{"compound": "monoclinic Sc5SbSe5(001) surface", "space_group": "C2/m", "system": "half a layer of Se termination above Sc and Se", "method": "DFT (r2SCAN)", "out-of-plane displacement of outer selenium atoms (positive away from the slab centre) [angstrom]": -0.01}
{"compound": "rhombohedral WTeO6(10-11) surface", "space_group": "R-3", "system": "half a layer of Te termination above O", "method": "DFT (r2SCAN)", "out-of-plane displacement of outer tellurium atoms (positive away from the slab centre) [angstrom]": -0.34}
{"compound": "orthorhombic MgAu2(001) surface", "space_group": "Cmcm", "system": "MgAu2 termination above MgAu2", "method": "DFT (r2SCAN)", "out-of-plane displacement of outer magnesium atoms (positive away from the slab centre) [angstrom]": 0.07, "out-of-plane displacement of outer gold atoms (positive away from the slab centre) [angstrom]": -0.02}
{"compound": "AgFe(SO4)2", "space_group": "C2/m", "system": "(001) surface, ending in half a plane of Ag over O", "method": "r2SCAN+U", "out-of-plane displacement of outer silver atoms (positive away from the slab centre) [angstrom]": -0.25}
{"compound": "VOs", "space_group": "Pm-3m", "system": "(111) surface, ending in half a plane of Os over V", "method": "DFT (r2SCAN)", "out-of-plane displacement of outer osmium atoms (positive away from the slab centre) [angstrom]": -0.38}
{"compound": "monoclinic zirconium triselenide (ZrSe3)", "space_group": "P2_1/m", "system": "(10-1) surface, Se termination above 2 Se", "method": "r2SCAN+rVV10", "out-of-plane displacement of outer selenium atoms (positive away from the slab centre) [angstrom]": 0.04}
{"compound": "rhombohedral Hf5CN4(0001) surface", "space_group": "R-3m", "system": "half a layer of Hf termination above N, Hf, N and Hf", "method": "DFT (r2SCAN)", "out-of-plane displacement of outer hafnium atoms (positive away from the slab centre) [angstrom]": -0.18}
{"compound": "L21 SmAu2In(100) surface", "system": "half a layer of Au termination above SmIn", "method": "DFT (r2SCAN)", "out-of-plane displacement of outer gold atoms (positive away from the slab centre) [angstrom]": -0.27}
{"compound": "hexagonal ErCuSn(21-30) surface", "space_group": "P6_3/mmc", "system": "Cu (out of CuSn) termination above Sn (out of CuSn) and 2 Er", "method": "DFT (r2SCAN)", "out-of-plane displacement of outer copper atoms (positive away from the slab centre) [angstrom]": -0.35}
{"compound": "monoclinic BaNdInO4(100) surface", "space_group": "P2_1/c", "system": "O termination above Ba", "method": "DFT (r2SCAN)", "out-of-plane displacement of outer oxygen atoms (positive away from the slab centre) [angstrom]": -0.30}
{"compound": "monoclinic YMg11Pd(010) surface", "space_group": "C2/m", "system": "half a layer of Mg termination above 2 Mg and 2 Mg", "method": "DFT (r2SCAN)", "out-of-plane displacement of outer magnesium atoms (positive away from the slab centre) [angstrom]": -0.52}
{"compound": "Co2NbSn", "space_group": "Fm-3m", "system": "(111) surface, ending in half a plane of Sn over Co", "method": "DFT (r2SCAN)", "out-of-plane displacement of outer tin atoms (positive away from the slab centre) [angstrom]": -0.10}
{"compound": "trigonal BaPtAsO6(0001) surface", "space_group": "P312", "system": "half a layer of Ba termination above 3 O", "method": "DFT (r2SCAN)", "out-of-plane displacement of outer barium atoms (positive away from the slab centre) [angstrom]": -0.44}
{"compound": "monoclinic Y5Ir2O12(11-2) surface", "space_group": "C2/m", "system": "O termination above IrO4", "method": "DFT (r2SCAN)", "out-of-plane displacement of outer oxygen atoms (positive away from the slab centre) [angstrom]": 0.01}
{"compound": "monoclinic ZnPdGaO4(001) surface", "space_group": "C2/m", "system": "half a layer of Ga termination above Zn", "method": "DFT (r2SCAN)", "out-of-plane displacement of outer gallium atoms (positive away from the slab centre) [angstrom]": 0.27}
{"compound": "monoclinic CaCu2GaF8(11-1) surface", "space_group": "C2/m", "system": "half a layer of Ca termination above F", "method": "DFT (r2SCAN)", "out-of-plane displacement of outer calcium atoms (positive away from the slab centre) [angstrom]": -0.68}
{"compound": "tetragonal strontium nickel tungstate(100) surface", "system": "O termination above O", "method": "r2SCAN+U", "out-of-plane displacement of outer oxygen atoms (positive away from the slab centre) [angstrom]": -0.19}
{"compound": "rhombohedral ScHf4N5(10-110) surface", "space_group": "R-3m", "system": "ScHf4N5 termination above ScHf4N5", "method": "DFT (r2SCAN)", "out-of-plane displacement of outer nitrogen atoms (positive away from the slab centre) [angstrom]": 0.05, "out-of-plane displacement of outer hafnium atoms (positive away from the slab centre) [angstrom]": -0.12, "out-of-plane displacement of outer scandium atoms (positive away from the slab centre) [angstrom]": -0.07}
{"compound": "NdPt", "space_group": "Pnma", "system": "(100) surface, ending in Pt over Nd", "method": "DFT (r2SCAN)", "out-of-plane displacement of outer platinum atoms (positive away from the slab centre) [angstrom]": -0.27}
{"compound": "orthorhombic Rh2Sn(100) surface", "space_group": "Pnma", "system": "Rh termination above Rh", "method": "DFT (r2SCAN)", "out-of-plane displacement of outer rhodium atoms (positive away from the slab centre) [angstrom]": -0.47}
{"compound": "cubic SnV4S8(110) surface", "space_group": "F-43m", "system": "S (out of VS) termination above half a layer of S, V (out of VS), SnV2S4, VS, 2 S, VS and SnV2S4", "method": "DFT (r2SCAN)", "out-of-plane displacement of outer sulfur atoms (positive away from the slab centre) [angstrom]": -0.08}
{"compound": "monoclinic magnesium metaphosphate (MgP2O6)", "space_group": "C2/c", "system": "(110) surface, O termination above P", "method": "DFT (r2SCAN)", "out-of-plane displacement of outer oxygen atoms (positive away from the slab centre) [angstrom]": 0.01}
{"compound": "Ta3W", "space_group": "Cmcm", "system": "(110) surface, ending in TaW over 2 Ta", "method": "DFT (r2SCAN)", "out-of-plane displacement of outer tungsten atoms (positive away from the slab centre) [angstrom]": -0.27, "out-of-plane displacement of outer tantalum atoms (positive away from the slab centre) [angstrom]": -0.12}
{"compound": "C1b MnNiSb(110) surface", "system": "MnNiSb termination above MnNiSb", "method": "DFT (r2SCAN)", "out-of-plane displacement of outer manganese atoms (positive away from the slab centre) [angstrom]": -0.08, "out-of-plane displacement of outer nickel atoms (positive away from the slab centre) [angstrom]": -0.14, "out-of-plane displacement of outer antimony atoms (positive away from the slab centre) [angstrom]": 0.10}